Computed values

GaAs (gallium arsenide) (space group F-43m), Ga-on-As substitution in the Ga core of the 90° partial dislocation (Shockley type), Burgers vector 1/6⟨112⟩, line along ⟨110⟩, glide plane (111), core structure: glide set, with the double-period reconstruction, one defect per 16.0 Å of line
functional: dielectric-dependent r²SCAN hybrid on r²SCAN geometries
remark: the same calculation in r2SCAN missed its lab check in Si
segregation energy from the bulk (charge state -1) to the dislocation core (charge state 0), Fermi level at mid-gap, sign chosen so that positive means attraction: 1.21 eV

W (space group Im-3m), S on W's site at the 1/2⟨111⟩ screw dislocation, Burgers vector 1/2⟨111⟩, line along ⟨111⟩, one defect per 8.2 Å of line
functional: RPBE on PBEsol geometries
remark: the same calculation in r2SCAN missed its lab check
dislocation binding energy Eb (Eb > 0 means attraction): 1.12 eV

Si (space group Fd-3m), Rh on Si's site at the Lomer edge dislocation, Burgers vector 1/2⟨110⟩, line along ⟨110⟩, glide plane (001), core structure: 5/7 ring, one defect per 15.4 Å of line
functional: DFT-r2SCAN
remark: this method missed its lab check; the crystal between the cell's cores is strongly sheared
segregation energy to the dislocation with EF at VBM + 0.21 eV, sign chosen so that positive means attraction: 0.50 eV
segregation energy to the dislocation with EF at VBM + 0.54 eV, sign chosen so that positive means attraction: 1.05 eV

SiC (silicon carbide) (space group P63mc), fluorine interstitial at the 90-degree C-core basal-plane Shockley partial, 4H polytype, Burgers vector 1/3⟨1-100⟩, line along ⟨11-20⟩, glide plane (0001), core structure: glide set, with the single-period reconstruction, one defect per 12.3 Å of line
functional: DFT-r2SCAN
remark: this method missed its lab check in Si; the clean core has a lower form, which was corrected for; the core shifts or is rebuilt, so it depends on the defects' spacing
segregation energy from the bulk (charge state -1) to the dislocation core (charge state +2), Fermi level at mid-gap, sign chosen so that positive means attraction: 2.22 eV
defect–dislocation interaction energy at defect charge q = +1, with attraction counted as positive: 3.77 eV
defect–dislocation interaction energy at defect charge q = -1, with attraction counted as positive: 1.61 eV

Ir (iridium) (space group Fm-3m), substitutional Co on the Ir site at the 1/2⟨110⟩ edge dislocation, Burgers vector 1/2⟨110⟩, line along ⟨112⟩, glide plane (111), one defect per 9.4 Å of line
functional: r²SCAN on PBEsol geometries
remark: this method missed its lab check in other metals
dislocation binding energy Eb (Eb > 0 means attraction): 0.41 eV

Pd (palladium) (space group Fm-3m), substitutional Ag on the Pd site at the 1/2⟨110⟩ edge dislocation, Burgers vector 1/2⟨110⟩, line along ⟨112⟩, glide plane (111), one defect per 9.5 Å of line
functional: DFT-PBEsol
remark: the same calculation in r2SCAN missed its lab check
dislocation binding energy Eb (Eb > 0 means attraction): 0.14 eV

Ge (germanium) (space group Fd-3m), As_Ge at the 90° Shockley partial, Burgers vector 1/6⟨112⟩, line along ⟨110⟩, glide plane (111), core structure: glide set, with the double-period reconstruction, one defect per 16.1 Å of line
functional: HSE06 on r²SCAN geometries
remark: the same calculation in r2SCAN missed its lab check in Si; an electronic state is unsure
defect–dislocation interaction energy at defect charge q = +1, with attraction counted as positive: 0.23 eV

Rh (rhodium metal) (space group Fm-3m), Y_Rh at the 60° 1/2⟨110⟩ dislocation, Burgers vector 1/2⟨110⟩, line along ⟨110⟩, glide plane (111), one defect per 8.0 Å of line
functional: r²SCAN on PBEsol geometries
remark: this method missed its lab check in other metals
dislocation binding energy Eb (Eb > 0 means attraction): 1.22 eV

C (carbon) (space group Fd-3m), Sn_C at a 60-degree perfect dislocation, Burgers vector 1/2⟨110⟩, line along ⟨110⟩, glide plane (111), core structure: glide set, with a 5/7 ring and its core atoms paired along the line, one defect per 10.1 Å of line
functional: DFT-r2SCAN
remark: this method missed its lab check in Si
defect–dislocation interaction energy at defect charge q = 0, with attraction counted as positive: 7.87 eV

Mo (molybdenum) (space group Im-3m), substitutional Pt (Mo site) at the 1/2⟨111⟩ dislocation of screw character, Burgers vector 1/2⟨111⟩, line along ⟨111⟩, one defect per 8.1 Å of line
functional: DFT-PBEsol
remark: the same calculation in r2SCAN missed its lab check in other metals
dislocation binding energy Eb (Eb > 0 means attraction): 1.07 eV

Ru (ruthenium) (space group P63/mmc), rhenium on the ruthenium site at the prism-plane a-type edge dislocation, Burgers vector 1/3⟨11-20⟩, line along [0001], glide plane (1-100), one defect per 8.5 Å of line
functional: DFT-PBEsol
remark: the same calculation in r2SCAN missed its lab check in other metals
dislocation binding energy Eb (Eb > 0 means attraction): 0.19 eV

ZnO (zinc oxide) (space group P63mc), In_Zn at an (a+c)-type threading mixed dislocation, Burgers vector 1/3⟨11-23⟩, line along [0001], glide plane (1-100), lowest core structure found, one defect per 10.4 Å of line
functional: DFT-r2SCAN
remark: this method missed its lab check in Si; may not be converged with the cell's size
segregation energy to the dislocation with EF at VBM + 0.11 eV, sign chosen so that positive means attraction: 0.73 eV
segregation energy to the dislocation with EF at VBM + 1.19 eV, sign chosen so that positive means attraction: 0.73 eV

GaP (gallium phosphide) (space group F-43m), Mn substituting for Ga at the P core of a 30° Shockley partial, Burgers vector 1/6⟨112⟩, line along ⟨110⟩, glide plane (111), core structure: glide set, with its core atoms paired along the line, one defect per 15.4 Å of line
functional: dielectric-dependent r²SCAN hybrid on r²SCAN geometries
remark: the same calculation in r2SCAN missed its lab check in Si; includes the potential of a charged line, which depends on the cell
defect–dislocation interaction energy at defect charge q = -1, with attraction counted as positive: 0.65 eV

Co (cobalt) (space group P63/mmc), copper on the cobalt site at the prism-plane a-type edge dislocation, Burgers vector 1/3⟨11-20⟩, line along [0001], glide plane (1-100), one defect per 8.2 Å of line
functional: RPBE
remark: the same calculation in r2SCAN missed its lab check in other metals
dislocation binding energy Eb (Eb > 0 means attraction): 0.34 eV

Cu (copper) (space group Fm-3m), Rh_Cu at the 60° 1/2⟨110⟩ dislocation, Burgers vector 1/2⟨110⟩, line along ⟨110⟩, glide plane (111), one defect per 7.6 Å of line
functional: RPBE on PBEsol geometries
remark: the same calculation in r2SCAN missed its lab check
dislocation binding energy Eb (Eb > 0 means attraction): 0.06 eV

GaN (gallium nitride) (space group P63mc), V_Ga at the c-screw threading dislocation along [0001], Burgers vector [0001], line along [0001], lowest core structure found, one defect per 10.4 Å of line
functional: HSE06 on r²SCAN geometries
remark: the same calculation in r2SCAN missed its lab check in Si
segregation energy to the dislocation with EF at VBM + 1.36 eV, sign chosen so that positive means attraction: 7.23 eV
segregation energy to the dislocation with EF at VBM + 3.07 eV, sign chosen so that positive means attraction: 4.04 eV